{"compound": "monoclinic ordered Hf₀.₅Zr₀.₅Se₂", "space_group": "C2/m", "method": "PBE+D3(BJ)", "remark": "doubtful: the gap is so narrow that the bands may be crossed or inverted", "computed minimum vertical band gap [eV]": 0.117}